First-principles data

## a shorted capacitor of tetragonal (P42/nmc) HfO2 (100) between RuAl(110) electrodes, 8 cation planes thick, clamped to the polar phase's lattice, pseudocubic indices, fourfold axis in the plane along the polar phase's long axis, CsCl-type RuAl strained to fit the film, abrupt single-domain model, at the wider of its two interfaces
r²SCAN+rVV10 results
remark: not checked against measurements; the film's middle turned polar; the film reconstructed here
out-of-plane separation Δz between the film's outermost cations and the electrode's terminating plane: 2.57 angstrom
electrode rumpling (first atomic layer): 0.69 angstrom
net Bader charge on the half of the electrode adjacent to the interface: 2.50 e/nm²
average atoms-in-molecules (AIM) charge q(O) of the film's outermost oxygen: -1.40 e
signed distance from the film's outermost cation plane to its outermost oxygen atom (outward positive): 1.15 angstrom

## third transition state in the aqueous cleavage of the Ge-O bond of Ge(OH)3-OSiH3 (a cluster model of SiGe's oxide) by oxalic acid, 3 further explicit waters, etchant at 1 mol/L, associative path; at this point: Ge-O forms and 3 H transfers
ωB97M-V/SMD//B3LYP-D4 results
Ge(central)–O(leaving) Wiberg index: 0.66
IAO partial charge of the central Ge: 1.71 e
q_IAO(leaving O): -1.00 e
Wiberg index of the developing Ge···O bond: 0.20

## gas-phase dissociation LaH(tBu)2 → La(tBu)2 + H
B2GP-PLYP-D3(BJ)//ωB97X-D3(BJ) results
remark: not checked against measurements
ΔE_diss(0 K): 2.81 eV

## Si (Fd-3m) doped with 0.781 at.% substitutional Be (3.9×10²⁰ cm⁻³), periodic charge-neutral doping, pristine r2SCAN lattice constants, SOC not included
r²SCAN results
remark: the same calculation in HSE06 missed its lab check; the mass is rough, as the band is strongly mixed
optical (conductivity) effective mass of holes: 0.392 m₀
ħω_p: 1.65 eV